Computed values

C at the (11-21)[1-100] symmetric tilt grain boundary in hcp Ru, one solute atom per 0.84 nm² / r²SCAN (remark: only its sign was checked against measurements; the host has moments that may be an artifact) / Rice-Wang ΔW_sep per solute, no solute migration to a better surface site after cleavage (< 0 embrittling): -1.30 eV / change in ideal work of separation per area, solute remaining where cleavage leaves it: -0.25 J/m2
decomposition CH2OH* → CHOH* + H* over Si-terminated PtSi(011), indexed with b < a < c / r²SCAN+rVV10//rev-vdW-DF2 (remark: the same calculation in rev-vdW-DF2 missed its lab check; the barrier may be too low, as DFT didn't follow the whole path) / activation energy (E_a) relative to the adsorbed reactant state: 1.36 eV
MoCl4 (g) + 4 Al(CH3)3 (g) = Mo (s) + 4 Al(CH3)2Cl (g) + 2 C2H6 (g) / r²SCAN+rVV10//rev-vdW-DF2 (remark: this method missed its lab check, putting depositions too far uphill) / electronic reaction energy ΔE_r: -5.38 eV / Δ_rG at 200 °C, p_i = 1 bar for every gas: -5.45 eV / Δ_rG at 300 °C, p_i = 1 bar for every gas: -5.50 eV / Δ_rG at 400 °C, p_i = 1 bar for every gas: -5.54 eV
the Σ41 (443)[1-10] symmetric tilt grain boundary in CsCl-type NiAl / GGA-PBEsol (remark: not checked against measurements) / separation energy: 3.51 J/m2
InGaZnO4 in the amorphous state, O atom (bonded to 2 In and 1 Ga at 1.87 to 2.14 Å), no defects, quench #1 / LAK on r²SCAN geometries (remark: such values missed their lab check; a learned potential made the glass) / C_Q (e²qQ/h) of ¹⁷O: 5.57 MHz
alpha-alumina, C at an interstitial site (C_i), M_tot = 1 μ_B at q = +1, M_tot = 0 μ_B at q = 0, metastable state at q = 0 / r²SCAN (remark: one charge is never the lowest (negative U); such values missed their lab check) / ΔE_rel at q = +1, initial geometry q = 0: 1.98 eV / ΔE_rel at q = 0, initial geometry q = +1: 3.02 eV
gas-phase reaction e + MoH2F2 → MoHF2 + H⁺ + 2e / B2GP-PLYP-D3(BJ)//ωB97X-D3(BJ) (remark: not checked against measurements; a ground state's spin is unsure) / thermodynamic threshold energy at 0 K: 16.09 eV
SiC (silicon carbide) in F-43m, cubic, recoil event initiated on the carbon sublattice, single 24.8 eV recoil event in a 184-atom cell at 0 K, 4-fold Si coordination, launched ~3° from [110] and 33° from the vector to a bonded neighbour, initial line of flight passing 0.2 Å from the C atom 3.1 Å ahead / r²SCAN molecular dynamics / instantaneous KE of the primary recoil (t = 269.81 fs): 0.07 eV
As dangling bond (backed by one As, one Ga and one In) with added Cl near the interface of Al2O3 on As-terminated In0.5Ga0.5As(001), 0.9 Å into the In0.5Ga0.5As from its upper (001) interface with Al2O3, arsenic-terminated (interface 1) / HSE06 (remark: one site in one model) / net spin moment of the cell at charge 0: 0.00 μ_B / d_min of the Cl atom (bond to As, q = 0): 2.239 Å / IAO charge on the chlorine atom (q = 0): -0.18 e
Ge (Fd-3m) with Sn on 3.12% of the Ge sites (1.4×10²¹ cm⁻³), periodic array of neutral dopants, at the undoped r2SCAN lattice, no spin-orbit coupling, conduction band edge taken at L / HSE06 on r²SCAN geometries (remark: not checked against measurements) / host-band free-carrier count per dopant: 0.00 / calculated gap between occupied and unoccupied bands of the doped supercell at the sampled k-points: 0.686 eV
Pca2_1 ZrO2 (011) slab in vacuum (4 cation layers), polar axis: c, cell area: 38 Å², adsorbed H2O: 3 per face, H⁺ moved from positive to negative face: 1 / LDA on r²SCAN+rVV10 geometries (remark: not checked against measurements) / surface energy γ (mean of both faces, relative to the crystal and free H2O at 0 K): -0.51 J/m2 / relative energy ΔE taking the bulk m-phase (P21/c) and isolated H2O at 0 K as zero: -258.4 meV per cation / ΔE_bulk of the parent phase relative to the m-phase (P21/c): 40.1 meV per cation
yttrium-doped wurtzite AlN (33.3% of cation sites), (0001) film, -2% biaxial strain, one Al32Y16N48 SQS / GGA-PBEsol (remark: not checked against measurements) / cell length a: 3.283 Å / cell length c: 5.270 Å